Relaxed structures from a DFT study of Pt on Mg's site in MgZnSe2 (P-4m2)

They can include metastable forms and reference structures, such as a clean host or a free molecule. Learned potentials proposed many of the starting structures, and made any amorphous part.

A periodic cell (Mg11PtSe24Zn12, charge +3, net moment 1 μB), relaxed in HSE06:
48
Lattice="-4.0806 -8.1612 -5.8158 4.0806 -8.1612 5.8158 -8.1612 4.0806 5.8158" pbc="T T T"
Zn -6.256 -6.174 -2.806
Se -2.06 -12.216 -1.506
Se -6.103 -8.179 -1.481
Se -6.181 -4.109 -1.527
Se -2.1 -4.129 -1.524
Se -2.035 -8.172 -1.436
Mg -4.107 -12.201 0.013
Mg -8.199 -4.1 0.047
Mg -4.144 -4.133 0.019
Pt -0.004 -0.004 0.003
Mg -4.086 -8.191 0.08
Se 0.01 -14.482 1.534
Se -8.143 -6.141 1.516
Se -4.069 -6.139 1.546
Se 0.034 -6.081 1.541
Se -4.096 -2.054 1.481
Se -8.153 -2.033 1.485
Se 0.004 -1.851 1.524
Se -4.082 -10.237 1.604
Se 0.009 -10.246 1.557
Zn -6.162 -10.029 2.845
Zn -6.095 -6.101 2.919
Zn -2.031 -6.116 2.896
Zn -6.124 -2.07 2.894
Zn -2.026 -10.203 2.953
Zn -10.038 -6.065 3.001
Zn -10.039 -2.116 2.993
Zn -2.192 -2.003 2.966
Se -1.993 -4.058 4.242
Se -6.342 -12.253 4.28
Se 2.257 -8.174 4.27
Se -6.091 -8.135 4.331
Se -1.912 -8.147 4.279
Se -6.128 -4.075 4.288
Se -6.129 -0.026 4.294
Mg -4.058 -4.068 5.733
Mg -8.144 -8.174 5.78
Mg -3.989 -8.173 5.761
Mg -8.179 0.003 5.755
Mg -4.093 0.002 5.806
Mg 0.058 -8.147 5.872
Mg -8.111 -4.086 5.854
Se -4.069 -6.113 7.262
Se -0.019 -6.084 7.346
Se -4.062 -2.054 7.296
Zn -6.061 -6.303 8.608
Zn -2.096 -6.281 8.633
Zn -6.061 -1.885 8.628

A periodic cell (Mg11PtSe24Zn12, charge +2), relaxed in HSE06:
48
Lattice="-4.0806 -8.1612 -5.8158 4.0806 -8.1612 5.8158 -8.1612 4.0806 5.8158" pbc="T T T"
Se -4.061 -6.349 -4.194
Zn -6.221 -6.164 -2.795
Se -2.033 -12.241 -1.508
Se -6.216 -4.098 -1.493
Se -2.097 -4.088 -1.508
Se -6.136 -8.162 -1.437
Se -2.023 -8.162 -1.387
Mg -4.081 -12.222 0.007
Mg -8.313 -4.086 0.006
Mg -4.153 -4.104 0.027
Mg -0.028 -3.969 -0.018
Mg -4.096 -8.181 0.092
Se 0.01 -10.281 1.529
Se -8.19 -6.106 1.523
Se 0.031 -6.047 1.512
Se -8.192 -2.036 1.486
Se -4.089 -2.025 1.497
Se -4.076 -10.243 1.591
Se -4.08 -6.123 1.556
Se 0.007 -1.798 1.597
Zn -6.185 -10.086 2.817
Zn -2.013 -10.219 2.943
Zn -6.132 -6.105 2.91
Zn -2.019 -6.115 2.891
Zn -6.148 -2.045 2.878
Zn -10.092 -6.055 3.029
Zn -10.077 -2.099 3.029
Zn -2.16 -1.979 2.98
Se -6.384 -12.26 4.194
Se 2.287 -8.185 4.173
Se -1.985 -4.057 4.246
Se -6.112 -8.164 4.295
Se -1.889 -8.157 4.271
Se -6.139 -4.065 4.271
Se -6.175 0.011 4.267
Mg -3.997 -8.207 5.716
Mg -4.063 -4.069 5.713
Mg -8.133 -8.272 5.814
Mg 0.147 -8.155 5.814
Pt 4.061 -8.145 5.813
Mg -4.151 0.048 5.795
Mg -8.099 -4.086 5.876
Se -4.076 -6.144 7.192
Se -4.079 -2.028 7.236
Se 0.013 -6.111 7.331
Zn -6.052 -6.271 8.592
Zn -2.101 -6.239 8.585
Zn -6.06 -1.918 8.614

A periodic cell (Mg11PtSe24Zn12, charge +1, net moment 3 μB), relaxed in HSE06:
48
Lattice="-4.0806 -8.1612 -5.8158 4.0806 -8.1612 5.8158 -8.1612 4.0806 5.8158" pbc="T T T"
Zn -6.163 -6.147 -2.897
Se -2.059 -12.216 -1.534
Se -6.113 -8.168 -1.521
Se -2.044 -8.163 -1.508
Se -6.144 -4.099 -1.537
Se -2.072 -4.105 -1.542
Mg -4.092 -12.223 0.001
Mg -4.085 -8.175 0.021
Mg -8.165 -4.09 0.026
Mg -4.106 -4.101 -0.005
Se -0.01 -14.333 1.478
Se 0.008 -10.213 1.536
Se -8.15 -6.133 1.514
Se -4.072 -6.128 1.521
Se 0.021 -6.107 1.53
Se -4.091 -2.053 1.503
Se -8.157 -2.036 1.505
Se -0.003 -1.987 1.475
Se -4.089 -10.213 1.553
Zn -6.143 -10.157 2.905
Zn -2.037 -10.2 2.92
Zn -10.161 -6.087 2.905
Zn -6.107 -6.115 2.906
Zn -2.034 -6.119 2.901
Zn -10.166 -2.075 2.902
Zn -6.123 -2.055 2.903
Zn -2.083 -2.02 2.902
Se -6.19 -12.243 4.326
Se -6.104 -8.15 4.303
Se -1.993 -8.154 4.292
Se 2.099 -8.157 4.321
Se -6.124 -4.083 4.293
Se -2.022 -4.064 4.265
Se -6.12 -0.014 4.291
Mg -4.047 -8.16 5.799
Pt 4.075 -8.161 5.815
Mg -8.159 -8.145 5.774
Mg -8.15 -4.081 5.823
Mg -4.069 -4.074 5.784
Mg -8.174 -0.014 5.768
Mg -4.08 -0.005 5.808
Mg 0.009 -8.15 5.86
Se -4.079 -6.112 7.316
Se -0.026 -6.094 7.35
Se -4.072 -2.047 7.326
Zn -6.095 -6.162 8.702
Zn -2.077 -6.163 8.718
Zn -6.091 -1.994 8.705

A periodic cell (Mg11PtSe24Zn12, net moment 2 μB), relaxed in HSE06:
48
Lattice="-4.0806 -8.1612 -5.8158 4.0806 -8.1612 5.8158 -8.1612 4.0806 5.8158" pbc="T T T"
Zn -2.023 -10.178 -2.867
Zn -6.104 -6.131 -2.882
Se -2.032 -12.264 -1.531
Se -6.121 -8.159 -1.489
Se -2.023 -8.168 -1.452
Se -6.177 -4.087 -1.494
Se -2.056 -4.059 -1.507
Mg -4.063 -12.251 0.002
Mg -4.086 -8.175 0.04
Mg -8.265 -4.082 0.01
Mg -4.111 -4.076 0.007
Mg -0.004 -3.967 -0.006
Se -0.02 -10.269 1.478
Se -4.092 -10.23 1.549
Se -8.169 -6.117 1.531
Se -4.079 -6.117 1.532
Se -0.001 -6.062 1.479
Se -8.159 -2.039 1.522
Se -4.059 -2.027 1.517
Se 0.042 -1.899 1.523
Se 0.068 -14.36 1.601
Zn -6.157 -10.226 2.911
Zn -2.029 -10.223 2.912
Zn -6.124 -6.125 2.912
Zn -2.02 -6.118 2.896
Zn -6.111 -2.032 2.896
Zn -2.015 -2.007 2.904
Zn -10.145 -2.054 2.984
Se 2.058 -8.203 4.149
Se -6.278 -12.256 4.331
Se -6.112 -8.181 4.287
Se -1.979 -8.166 4.278
Se -6.118 -4.075 4.287
Se -2.005 -4.068 4.272
Se -6.135 0.014 4.282
Mg -8.148 -8.274 5.809
Mg -4.043 -8.191 5.772
Mg 0.087 -8.157 5.796
Pt 3.905 -8.082 5.8
Mg -8.13 -4.085 5.848
Mg -4.06 -4.078 5.775
Mg -4.102 0.022 5.807
Se -4.065 -6.139 7.269
Se 0.018 -6.124 7.346
Se -4.075 -2.037 7.292
Zn -6.115 -6.186 8.629
Zn -2.063 -6.113 8.704
Zn -6.114 -2.024 8.662

A periodic cell (Mg11PtSe24Zn12, charge -1, net moment 1 μB), relaxed in HSE06 with forces of up to 0.20 eV/Å left:
48
Lattice="-4.0806 -8.1612 -5.8158 4.0806 -8.1612 5.8158 -8.1612 4.0806 5.8158" pbc="T T T"
Zn -2.113 -10.168 -2.995
Zn -6.109 -6.081 -2.855
Se -2.044 -12.268 -1.621
Se -2.029 -8.201 -1.503
Se -6.115 -8.15 -1.486
Se -2.052 -4.107 -1.546
Se -6.131 -4.042 -1.456
Mg -8.272 -4.075 -0.056
Mg -4.016 -12.237 0.002
Mg -4.072 -8.157 0.024
Mg -4.07 -4.069 0.027
Mg -0.017 -3.939 -0.026
Se -0.019 -10.315 1.399
Se -0.003 -6.062 1.429
Se -0.072 -1.829 1.42
Se -4.012 -10.198 1.534
Se -8.167 -6.101 1.512
Se -8.156 -2.052 1.511
Se -0.002 -14.343 1.607
Se -4.041 -6.119 1.554
Se -4.063 -2.041 1.558
Zn -6.06 -10.304 2.935
Zn -1.96 -10.175 2.941
Zn -1.968 -6.167 2.943
Zn -6.119 -6.139 2.908
Zn -10.175 -2.097 2.92
Zn -6.125 -2.016 2.907
Zn -1.999 -2.026 2.91
Se 1.966 -8.291 3.975
Se -6.077 -8.199 4.275
Se -6.102 -4.081 4.287
Se -1.984 -4.084 4.295
Se -6.128 0.036 4.284
Se -6.288 -12.226 4.375
Se -1.844 -8.168 4.369
Mg -8.167 -8.335 5.737
Mg -3.978 -8.206 5.743
Mg -8.139 -4.102 5.817
Mg -4.043 -4.093 5.794
Mg -4.091 0.015 5.811
Mg 0.403 -8.132 5.933
Pt 3.347 -7.93 5.911
Se -4.008 -6.173 7.257
Se -4.011 -2.041 7.291
Se 0.024 -6.076 7.379
Zn -6.097 -6.291 8.527
Zn -6.088 -2.064 8.611
Zn -2.028 -6.01 8.771

A periodic cell (Mg11PtSe24Zn12, charge -2), relaxed in HSE06 with forces of up to 0.23 eV/Å left:
48
Lattice="-4.0806 -8.1612 -5.8158 4.0806 -8.1612 5.8158 -8.1612 4.0806 5.8158" pbc="T T T"
Se -4.125 -6.112 -3.902
Zn -2.087 -10.271 -2.87
Zn -6.266 -6.093 -2.736
Zn -2.003 -6.075 -2.746
Se -1.943 -12.335 -1.499
Se -6.169 -8.213 -1.451
Se -1.954 -8.2 -1.463
Se -2.039 -4.003 -1.399
Se -6.37 -4.046 -1.344
Mg -4.001 -12.302 -0.016
Mg -8.218 -8.092 0.029
Mg -4.047 -8.139 -0.044
Mg -4.185 -4.041 -0.025
Mg 0.041 -8.302 0.091
Mg -0.014 -3.966 0.139
Mg -8.766 -3.9 0.191
Se 0.034 -10.462 1.423
Se -3.999 -10.206 1.426
Se 0.026 -6.155 1.488
Se -4.059 -6.098 1.491
Se -8.205 -6.042 1.529
Se -4.052 -2.027 1.55
Se 0.066 -1.865 1.506
Se -8.144 -1.917 1.636
Zn -6.097 -10.165 2.745
Zn -1.965 -10.347 2.876
Zn 1.961 -10.15 2.935
Zn -2.001 -6.171 2.89
Zn -6.126 -6.056 2.854
Zn -1.922 -2.052 2.861
Zn 2.027 -6.249 2.969
Zn -6.079 -2.002 2.953
Se -6.157 -12.227 3.993
Se -6.033 -8.137 4.153
Se -1.967 -8.236 4.255
Se -6.107 -4.067 4.314
Se -1.989 -4.121 4.287
Se -6.178 0.04 4.334
Se 2.227 -8.204 4.357
Mg -7.966 -8.754 5.694
Mg -4.044 -8.191 5.737
Mg 0.142 -8.197 5.744
Mg -4.037 -4.079 5.802
Pt -7.433 -11.48 5.868
Se -4.167 -6.161 7.252
Se -0.023 -6.184 7.325
Se -4.133 -2.014 7.274
Zn -2.143 -6.182 8.632

A periodic cell (Mg11PtSe24Zn12, charge +4), relaxed in HSE06:
48
Lattice="-4.0806 -8.1612 -5.8158 4.0806 -8.1612 5.8158 -8.1612 4.0806 5.8158" pbc="T T T"
Zn -6.289 -6.18 -2.816
Se -6.146 -4.114 -1.564
Se -2.092 -12.19 -1.517
Se -6.076 -8.189 -1.523
Se -2.052 -8.178 -1.482
Se -2.111 -4.159 -1.546
Mg -4.132 -12.182 0.013
Mg -4.135 -4.153 0.01
Pt -0.012 -0.014 0.007
Mg -4.082 -8.197 0.07
Mg -8.079 -4.106 0.091
Se 0 -14.434 1.414
Se -0.002 -1.907 1.419
Se -8.111 -6.171 1.505
Se -4.065 -6.151 1.533
Se -4.108 -2.077 1.467
Se -8.127 -2.021 1.479
Se -4.091 -10.233 1.612
Se 0.003 -10.213 1.573
Se 0.03 -6.112 1.562
Zn -6.148 -9.975 2.858
Zn -6.07 -6.093 2.921
Zn -2.047 -6.113 2.897
Zn -6.111 -2.085 2.906
Zn -2.217 -2.015 2.947
Zn -2.039 -10.185 2.954
Zn -10.001 -6.068 2.971
Zn -10.017 -2.129 2.956
Se -2 -4.053 4.231
Se -1.938 -8.135 4.28
Se -6.127 -4.081 4.297
Se -6.093 -0.05 4.313
Se -6.303 -12.241 4.402
Se 2.198 -8.154 4.385
Se -6.075 -8.108 4.352
Mg -8.16 -8.069 5.727
Mg -4.057 -4.065 5.739
Mg -8.177 -0.107 5.701
Mg -3.988 -8.139 5.793
Mg -8.128 -4.084 5.829
Mg -4.048 -0.037 5.809
Mg -0.046 -8.134 5.938
Se -4.067 -6.08 7.316
Se -4.054 -2.078 7.344
Se -0.055 -6.051 7.365
Zn -6.075 -6.329 8.609
Zn -6.067 -1.858 8.632
Zn -2.101 -6.306 8.676

A periodic cell (Mg11PtSe24Zn12, charge +2, net moment 2 μB), relaxed in HSE06:
48
Lattice="-4.0806 -8.1612 -5.8158 4.0806 -8.1612 5.8158 -8.1612 4.0806 5.8158" pbc="T T T"
Zn -6.261 -6.141 -2.824
Se -2.095 -4.09 -1.552
Se -2.056 -12.191 -1.511
Se -6.108 -8.171 -1.505
Se -2.042 -8.147 -1.465
Se -6.177 -4.086 -1.517
Pt -0.008 -16.309 -0.001
Mg -4.105 -12.203 0.003
Mg -8.199 -4.115 0.045
Mg -4.124 -4.113 0.004
Mg -4.093 -8.192 0.059
Se -0.101 -14.409 1.515
Se -8.121 -6.157 1.517
Se -4.067 -6.135 1.531
Se 0.02 -6.063 1.517
Se -8.179 -2.048 1.496
Se -4.075 -2.044 1.479
Se 0.105 -1.898 1.483
Se -4.105 -10.233 1.596
Se 0.007 -10.207 1.559
Zn -6.177 -10.159 2.907
Zn -2.041 -10.189 2.94
Zn -6.088 -6.143 2.921
Zn -2.031 -6.105 2.894
Zn -10.151 -2.087 2.93
Zn -6.124 -2.093 2.878
Zn -2.09 -1.983 2.892
Zn -10.052 -6.06 2.974
Se -1.996 -4.034 4.228
Se -6.272 -12.359 4.312
Se -6.114 -8.184 4.325
Se -1.963 -8.137 4.286
Se 2.174 -8.064 4.293
Se -6.123 -4.1 4.282
Se -6.12 -0.057 4.276
Mg -4.053 -4.068 5.739
Mg -8.175 0.014 5.734
Mg -8.162 -8.154 5.799
Mg -4.032 -8.179 5.781
Mg -8.126 -4.066 5.836
Mg -4.086 -0.018 5.801
Mg 0.035 -8.136 5.851
Se -4.088 -6.112 7.273
Se -0.04 -6.086 7.338
Se -4.07 -2.06 7.308
Zn -2.098 -6.276 8.646
Zn -6.087 -1.887 8.642
Zn -6.073 -6.169 8.672

A periodic cell (Mg11PtSe24Zn12, charge +1, net moment 1 μB), relaxed in HSE06 with forces of up to 0.11 eV/Å left:
48
Lattice="-4.0806 -8.1612 -5.8158 4.0806 -8.1612 5.8158 -8.1612 4.0806 5.8158" pbc="T T T"
Zn -2.045 -6.153 -2.851
Zn -6.268 -6.112 -2.759
Se -2.03 -12.216 -1.514
Se -6.134 -8.169 -1.457
Se -6.217 -4.055 -1.451
Se -2.087 -4.063 -1.522
Se -2.034 -8.15 -1.432
Mg -0.001 -12.317 0.034
Mg -4.075 -12.231 -0.001
Mg -8.315 -4.118 0.012
Mg -4.127 -4.099 0.025
Mg -4.094 -8.192 0.072
Se -8.161 -6.144 1.521
Se 0.032 -6.046 1.504
Se -8.227 -2.065 1.503
Se -4.068 -2.034 1.504
Se 0.091 -1.823 1.485
Se -4.091 -10.247 1.585
Se 0.023 -10.232 1.553
Se -4.071 -6.135 1.552
Se -0.154 -14.393 1.651
Zn -6.187 -10.241 2.885
Zn -2.025 -10.205 2.937
Zn -6.121 -6.171 2.918
Zn -2.008 -6.111 2.899
Zn -6.149 -2.098 2.865
Zn -2.039 -1.961 2.89
Zn -10.118 -6.063 2.977
Se -6.282 -12.445 4.177
Se -1.981 -4.032 4.231
Se -6.141 -8.237 4.301
Se -1.928 -8.15 4.293
Se 2.27 -8.101 4.279
Se -6.132 -4.115 4.272
Se -6.152 -0.056 4.252
Mg -4.039 -8.23 5.738
Mg -4.051 -4.084 5.722
Pt -8.032 -12.088 5.821
Mg 0.143 -8.165 5.804
Mg -4.133 -0.003 5.8
Mg -8.171 0.101 5.776
Mg -8.119 -4.073 5.857
Se -4.099 -6.16 7.205
Se 0.009 -6.129 7.309
Se -4.082 -2.063 7.27
Zn -2.083 -6.302 8.557
Zn -6.049 -6.14 8.682
Zn -6.078 -1.953 8.665

A periodic cell (Mg11PtSe24Zn12, charge +4), relaxed in DD-RSH-CAM with forces of up to 0.11 eV/Å left:
48
Lattice="-4.0806 -8.1612 -5.8158 4.0806 -8.1612 5.8158 -8.1612 4.0806 5.8158" pbc="T T T"
Zn -6.296 -6.183 -2.808
Se -2.095 -12.193 -1.5
Se -6.074 -8.191 -1.502
Se -2.051 -8.179 -1.459
Se -2.116 -4.157 -1.532
Se -6.147 -4.113 -1.548
Mg -4.134 -12.18 0.013
Mg -4.139 -4.157 0.011
Pt -0.01 -0.016 0.014
Mg -4.081 -8.198 0.074
Mg -8.064 -4.106 0.103
Se 0 -14.426 1.385
Se -4.109 -2.079 1.449
Se -0.007 -1.918 1.391
Se -8.114 -6.174 1.49
Se -4.067 -6.152 1.518
Se 0.028 -6.113 1.547
Se -8.127 -2.016 1.461
Se -4.089 -10.234 1.598
Se 0.003 -10.211 1.56
Zn -6.15 -9.965 2.85
Zn -6.072 -6.093 2.92
Zn -2.05 -6.111 2.896
Zn -6.111 -2.086 2.906
Zn -2.04 -10.184 2.955
Zn -9.997 -6.065 2.978
Zn -10.008 -2.132 2.963
Zn -2.231 -2.015 2.956
Se -1.999 -4.055 4.246
Se -1.933 -8.134 4.293
Se -6.128 -4.08 4.313
Se -6.091 -0.049 4.327
Se -6.302 -12.238 4.426
Se 2.198 -8.155 4.415
Se -6.071 -8.108 4.368
Mg -8.16 -8.048 5.714
Mg -4.056 -4.066 5.735
Mg -8.179 -0.128 5.687
Mg -3.983 -8.135 5.789
Mg -8.127 -4.085 5.831
Mg -4.046 -0.04 5.809
Mg -0.06 -8.133 5.95
Se -4.064 -6.079 7.294
Se -4.053 -2.081 7.322
Se -0.051 -6.047 7.35
Zn -6.07 -6.335 8.603
Zn -6.063 -1.85 8.625
Zn -2.102 -6.312 8.669

A periodic cell (Mg11PtSe24Zn12, charge +3, net moment 1 μB), relaxed in DD-RSH-CAM:
48
Lattice="-4.0806 -8.1612 -5.8158 4.0806 -8.1612 5.8158 -8.1612 4.0806 5.8158" pbc="T T T"
Zn -6.261 -6.176 -2.8
Se -2.06 -12.219 -1.488
Se -6.101 -8.179 -1.461
Se -6.184 -4.107 -1.511
Se -2.103 -4.126 -1.507
Se -2.033 -8.173 -1.414
Mg -4.109 -12.2 0.013
Mg -4.148 -4.134 0.019
Pt -0.006 -0.001 0.005
Mg -4.086 -8.192 0.083
Mg -8.193 -4.099 0.053
Se 0.014 -14.483 1.524
Se 0.009 -10.247 1.542
Se -8.146 -6.142 1.5
Se -4.072 -6.14 1.532
Se 0.032 -6.079 1.525
Se -4.095 -2.054 1.463
Se -8.154 -2.03 1.467
Se 0.005 -1.847 1.508
Se -4.082 -10.238 1.591
Zn -6.165 -10.022 2.84
Zn -6.098 -6.101 2.919
Zn -2.033 -6.115 2.895
Zn -6.124 -2.069 2.893
Zn -2.026 -10.203 2.953
Zn -10.033 -6.064 3.009
Zn -10.029 -2.118 3.002
Zn -2.2 -2.001 2.972
Se -6.348 -12.254 4.295
Se 2.262 -8.177 4.282
Se -6.091 -8.136 4.347
Se -1.908 -8.146 4.292
Se -6.129 -4.074 4.302
Se -1.991 -4.058 4.256
Se -6.129 -0.024 4.309
Mg -4.057 -4.069 5.729
Mg -8.181 -0.004 5.75
Mg -8.144 -8.167 5.776
Mg -3.986 -8.171 5.757
Mg -4.092 0 5.805
Mg 0.053 -8.146 5.875
Mg -8.11 -4.086 5.857
Se -4.067 -6.113 7.24
Se -0.015 -6.084 7.33
Se -4.063 -2.056 7.275
Zn -6.058 -6.31 8.601
Zn -2.096 -6.287 8.626
Zn -6.059 -1.879 8.623

A periodic cell (Mg11PtSe24Zn12, charge +2), relaxed in DD-RSH-CAM:
48
Lattice="-4.0806 -8.1612 -5.8158 4.0806 -8.1612 5.8158 -8.1612 4.0806 5.8158" pbc="T T T"
Se -4.054 -6.355 -4.194
Zn -6.224 -6.165 -2.79
Se -2.032 -12.245 -1.49
Se -6.22 -4.097 -1.477
Se -2.098 -4.084 -1.488
Se -6.135 -8.162 -1.417
Se -2.021 -8.162 -1.365
Mg -4.081 -12.222 0.008
Mg -8.314 -4.085 0.006
Mg -4.157 -4.104 0.028
Mg -0.029 -3.967 -0.016
Mg -4.095 -8.181 0.094
Se 0.009 -10.284 1.512
Se -8.194 -6.106 1.506
Se -4.083 -6.122 1.543
Se 0.029 -6.043 1.496
Se -8.193 -2.034 1.469
Se -4.087 -2.024 1.481
Se -4.077 -10.244 1.577
Se 0.011 -1.785 1.587
Zn -6.188 -10.084 2.813
Zn -2.013 -10.22 2.941
Zn -6.135 -6.106 2.91
Zn -2.02 -6.115 2.891
Zn -6.149 -2.044 2.876
Zn -10.087 -6.055 3.037
Zn -10.067 -2.099 3.04
Zn -2.164 -1.976 2.983
Se -6.397 -12.264 4.205
Se 2.295 -8.191 4.174
Se -6.114 -8.167 4.311
Se -1.885 -8.157 4.284
Se -6.139 -4.064 4.284
Se -1.983 -4.056 4.259
Se -6.177 0.013 4.283
Mg -3.995 -8.207 5.711
Mg -4.063 -4.07 5.71
Mg -8.132 -8.274 5.816
Mg 0.149 -8.156 5.811
Pt 4.054 -8.137 5.814
Mg -4.151 0.047 5.795
Mg -8.097 -4.085 5.88
Se -4.074 -6.145 7.17
Se -4.081 -2.03 7.216
Se 0.018 -6.113 7.314
Zn -6.05 -6.279 8.584
Zn -2.101 -6.244 8.578
Zn -6.06 -1.915 8.61

A periodic cell (Mg11PtSe24Zn12, charge +1, net moment 3 μB), relaxed in DD-RSH-CAM:
48
Lattice="-4.0806 -8.1612 -5.8158 4.0806 -8.1612 5.8158 -8.1612 4.0806 5.8158" pbc="T T T"
Zn -6.165 -6.147 -2.896
Se -2.059 -12.216 -1.519
Se -6.113 -8.169 -1.506
Se -2.044 -8.163 -1.492
Se -6.143 -4.098 -1.523
Se -2.071 -4.105 -1.528
Mg -4.093 -12.223 0.001
Mg -4.085 -8.174 0.022
Mg -8.158 -4.09 0.027
Mg -4.105 -4.101 -0.005
Se -0.01 -14.327 1.464
Se -4.089 -10.213 1.538
Se 0.008 -10.211 1.522
Se -8.15 -6.134 1.5
Se -4.073 -6.128 1.507
Se 0.02 -6.108 1.515
Se -4.091 -2.053 1.489
Se -8.156 -2.035 1.49
Se -0.003 -1.994 1.46
Zn -6.143 -10.156 2.904
Zn -2.037 -10.2 2.919
Zn -10.161 -6.088 2.906
Zn -6.107 -6.115 2.906
Zn -2.034 -6.118 2.901
Zn -10.165 -2.075 2.904
Zn -6.123 -2.055 2.903
Zn -2.084 -2.021 2.904
Se -6.182 -12.242 4.341
Se -6.105 -8.15 4.317
Se -1.995 -8.154 4.305
Se 2.093 -8.157 4.336
Se -6.124 -4.083 4.307
Se -2.023 -4.064 4.28
Se -6.119 -0.013 4.305
Mg -4.048 -8.159 5.799
Pt 4.075 -8.161 5.815
Mg -8.16 -8.139 5.773
Mg -8.15 -4.081 5.824
Mg -4.069 -4.074 5.784
Mg -8.174 -0.02 5.767
Mg -4.08 -0.006 5.808
Mg 0.003 -8.15 5.86
Se -4.079 -6.112 7.301
Se -0.025 -6.095 7.335
Se -4.073 -2.048 7.311
Zn -6.095 -6.163 8.702
Zn -2.077 -6.163 8.716
Zn -6.091 -1.992 8.705

A periodic cell (Mg11PtSe24Zn12, net moment 2 μB), relaxed in DD-RSH-CAM with forces of up to 0.10 eV/Å left:
48
Lattice="-4.0806 -8.1612 -5.8158 4.0806 -8.1612 5.8158 -8.1612 4.0806 5.8158" pbc="T T T"
Zn -2.023 -10.18 -2.865
Zn -6.101 -6.127 -2.882
Se -2.024 -12.266 -1.513
Se -6.122 -8.158 -1.478
Se -6.176 -4.087 -1.474
Se -2.052 -4.057 -1.489
Se -2.024 -8.166 -1.441
Mg -4.059 -12.253 0.003
Mg -4.086 -8.172 0.038
Mg -8.264 -4.08 0.01
Mg -4.107 -4.074 0.009
Mg -0.005 -3.969 -0.001
Se -0.019 -10.268 1.46
Se -4.09 -10.228 1.531
Se -8.172 -6.115 1.515
Se -4.079 -6.115 1.519
Se 0 -6.063 1.46
Se -8.161 -2.038 1.508
Se -4.057 -2.023 1.503
Se 0.046 -1.902 1.507
Se 0.073 -14.358 1.587
Zn -6.155 -10.229 2.911
Zn -2.027 -10.225 2.911
Zn -6.126 -6.125 2.912
Zn -2.017 -6.12 2.896
Zn -6.113 -2.029 2.895
Zn -2.012 -2.011 2.904
Zn -10.144 -2.049 2.985
Se 2.047 -8.207 4.158
Se -6.114 -8.183 4.301
Se -1.987 -8.168 4.293
Se -6.121 -4.074 4.299
Se -2.007 -4.07 4.292
Se -6.14 0.018 4.296
Se -6.273 -12.259 4.351
Mg -8.144 -8.272 5.815
Mg -4.046 -8.192 5.771
Mg 0.08 -8.159 5.789
Pt 3.91 -8.087 5.8
Mg -8.132 -4.085 5.847
Mg -4.064 -4.078 5.777
Mg -4.105 0.024 5.806
Se -4.064 -6.14 7.254
Se 0.02 -6.13 7.329
Se -4.075 -2.035 7.279
Zn -6.115 -6.189 8.627
Zn -2.062 -6.11 8.703
Zn -6.116 -2.024 8.662

A periodic cell (Mg11PtSe24Zn12, charge -1, net moment 1 μB), relaxed in DD-RSH-CAM with forces of up to 0.15 eV/Å left:
48
Lattice="-4.0806 -8.1612 -5.8158 4.0806 -8.1612 5.8158 -8.1612 4.0806 5.8158" pbc="T T T"
Zn -2.112 -10.171 -2.992
Zn -6.107 -6.077 -2.851
Se -2.04 -12.271 -1.602
Se -2.029 -8.202 -1.487
Se -6.115 -8.15 -1.473
Se -2.052 -4.108 -1.527
Se -6.13 -4.041 -1.437
Mg -8.267 -4.075 -0.051
Mg -4.015 -12.237 0.002
Mg -4.072 -8.156 0.024
Mg -8.17 -8.146 -0.004
Mg -4.068 -4.069 0.028
Mg -0.017 -3.945 -0.024
Se -0.02 -10.306 1.385
Se -0.005 -6.065 1.412
Se -0.069 -1.849 1.412
Se -4.011 -10.197 1.519
Se -8.167 -6.104 1.501
Se -4.041 -6.119 1.54
Se -8.153 -2.05 1.498
Se -4.059 -2.04 1.544
Se 0.003 -14.315 1.603
Zn -6.061 -10.3 2.931
Zn -1.959 -10.178 2.94
Zn -1.967 -6.164 2.94
Zn -6.119 -6.139 2.908
Zn -10.171 -2.096 2.924
Zn -6.122 -2.015 2.906
Zn -1.996 -2.031 2.914
Se 1.943 -8.294 3.98
Se -6.076 -8.197 4.289
Se -6.101 -4.08 4.3
Se -1.985 -4.086 4.312
Se -6.127 0.034 4.3
Se -6.267 -12.229 4.378
Se -1.857 -8.168 4.376
Mg -8.163 -8.319 5.741
Mg -3.98 -8.206 5.744
Mg -8.138 -4.101 5.814
Mg -4.044 -4.093 5.794
Mg 0.377 -8.138 5.918
Pt 3.349 -7.93 5.919
Se -4.01 -6.172 7.242
Se -4.015 -2.041 7.277
Se 0.03 -6.082 7.358
Zn -6.1 -6.296 8.527
Zn -6.095 -2.064 8.609
Zn -2.026 -6.017 8.764

A periodic cell (Mg11PtSe24Zn12, charge -2), relaxed in DD-RSH-CAM with forces of up to 0.15 eV/Å left:
48
Lattice="-4.0806 -8.1612 -5.8158 4.0806 -8.1612 5.8158 -8.1612 4.0806 5.8158" pbc="T T T"
Se -4.13 -6.104 -3.908
Zn -2.087 -10.271 -2.867
Zn -6.271 -6.09 -2.735
Zn -2.005 -6.072 -2.747
Se -1.943 -12.338 -1.484
Se -1.954 -8.198 -1.451
Se -6.169 -8.211 -1.436
Se -2.041 -4.005 -1.383
Se -6.364 -4.043 -1.327
Mg -4.001 -12.303 -0.015
Mg -8.219 -8.092 0.028
Mg -4.047 -8.139 -0.045
Mg -4.184 -4.042 -0.023
Mg 0.041 -8.301 0.09
Mg -0.014 -3.969 0.138
Mg -8.754 -3.904 0.18
Se 0.035 -10.455 1.41
Se -3.998 -10.205 1.411
Se 0.026 -6.157 1.474
Se -4.062 -6.1 1.479
Se -8.207 -6.042 1.514
Se -4.054 -2.029 1.536
Se 0.065 -1.877 1.497
Se -8.146 -1.919 1.616
Zn -6.094 -10.166 2.747
Zn -1.965 -10.347 2.875
Zn 1.965 -10.156 2.934
Zn -2.001 -6.17 2.89
Zn -6.129 -6.057 2.855
Zn -1.925 -2.05 2.863
Zn 2.028 -6.251 2.966
Zn -6.082 -2.004 2.952
Se -6.149 -12.23 4
Se -6.035 -8.139 4.171
Se -1.968 -8.236 4.268
Se -6.107 -4.068 4.328
Se -1.989 -4.12 4.301
Se -6.179 0.036 4.347
Se 2.216 -8.208 4.368
Mg -7.971 -8.742 5.705
Mg -4.042 -8.19 5.736
Mg 0.139 -8.199 5.745
Mg -4.037 -4.077 5.802
Pt -7.421 -11.466 5.868
Se -4.165 -6.16 7.235
Se -0.024 -6.185 7.308
Se -4.131 -2.013 7.261
Zn -2.141 -6.185 8.632
